compound  symmetry  case  theory  remark  result
MgMnMo2O8  P-1  2 + 2 superlattice  PBEsol+DMFT  not the ground state  largest lasting magnetic moment of any d shell in the paramagnetic regime 4.731 μ_B; maximum short-time (τ = 0) d-shell moment 4.760 μ_B
Y2Cr2In  Cmmm  -  GGA-PBEsol  -  compression modulus 79 GPa